Computed values

C$_{26}$H$_{10}$F$_2$N$_4$S$_2$ in P-1, under 1 GPa | rVV10 | average electron effective mass 1.07 mₑ
CaAgAsS4 in I-4 | DFT-PBEsol (remark: doubtful: two programs disagree under PBEsol) | average electron effective mass 6.63 mₑ
C$_2$F$_3$N in Cmc2$_1$, under 3 GPa | rVV10 | average electron effective mass 1.90 mₑ
AgCN in R3m, (11-20) in-plane biaxial strain of -0.5% | mTASK | average electron effective mass 0.69 mₑ
C6H12Cl2HgN4Te3 in P-1 | r²SCAN+D3(BJ) | average electron effective mass 2.14 mₑ
InGaS$_3$ in P6$_1$, under 1.5 GPa | DFT-PBEsol | average electron effective mass 0.21 mₑ
GaAl$_4$As$_4$Sb in Imm2, (001) in-plane biaxial strain of +0.75% | DFT-PBEsol | average electron effective mass 0.12 mₑ
C$_{18}$H$_{16}$N$_4$O$_2$ in P-1 | optB86b-vdW (remark: doubtful) | average electron effective mass 5.21 mₑ
MgAlInGeO$_6$ in R3 | hybrid DFT (HSE06) | average electron effective mass 0.32 mₑ
hexagonal SrNiO$_3$, uniaxial ε_[1-100] = +3%, ε$_⊥$ = 0 | hybrid DFT (HSE06) (remark: doubtful) | average electron effective mass 1.35 mₑ
C$_4$Cl$_3$CoO$_4$Si in R3 | vdW-DF-cx (remark: doubtful) | average electron effective mass 7.62 mₑ
Rb$_2$GeClBr$_5$ in I4mm, constrained to the Cs$_2$GeClBr$_5$ lattice | DFT (r2SCAN) | average electron effective mass 0.48 mₑ
ordered W0.5Mo0.5AsBr in P3m1, No. 156, (0001) plane strained biaxially by +2% | r²SCAN+D3(BJ) | average electron effective mass 0.59 mₑ
Ca$_2$Zn$_4$S$_5$Te in P3 | DFT-PBEsol | average electron effective mass 0.17 mₑ
CdHg$_2$S$_3$ in Cc | GAM (remark: doubtful: the gap is so narrow that the bands may be inverted) | average electron effective mass 0.04 mₑ
Fr$_2$AsOF$_5$ in I4mm, under 3 GPa | DFT (r2SCAN) | average electron effective mass 0.68 mₑ
KSbF$_6$ in Fm-3m | r²SCAN+SOC | average electron effective mass 1.07 mₑ
Al$_3$GaBP$_5$ in Cm, uniaxial strain ∥ [001]: +2% | DFT-PBEsol (remark: doubtful) | average electron effective mass 0.33 mₑ
Pb$_7$Se$_3$Te$_4$ in R-3m, uniaxial strain ∥ [0001]: -0.8% | DFT (r2SCAN) (remark: doubtful) | average electron effective mass 0.15 mₑ
SrGe$_2$I$_6$ in C2/m, (001) in-plane biaxial strain of +1% | DFT (r2SCAN) | average electron effective mass 0.50 mₑ
β-Ge3N4 in P63/m, +2.4% shear strain between [1-100] and [11-20] | PBEsol+D3(BJ) | average electron effective mass 0.27 mₑ
MgZnNa$_4$Si$_2$Se$_8$ in Amm2, under 1 GPa | DFT-PBEsol | average electron effective mass 0.21 mₑ
Rb2SeBr6 in Fm-3m, on the lattice of Rb2SeCl6 | TASK | average electron effective mass 0.38 mₑ
CAtN in R3m, constrained to the CIN lattice | TASK (remark: doubtful) | average electron effective mass 0.80 mₑ